First-principles data

Within r²SCAN+rVV10, Ge(111), with one Cl on each top Ge atom, after adsorbing 3.2 Cl per nm² (1.25 nm² cell) (remark: a rebuilt layer, which a real surface needn't reach; from a provisional projection) is found to have an avg. ICOHP(Ge–Ge) of intact backbonds before modification (lifted surface Ge bound to 1 added Cl) of -5.28 eV and an ICOHP averaged over the remaining back bonds to Ge after the modification step, for a lifted surface Ge bonded to 1 of the added Cl atoms of -4.84 eV.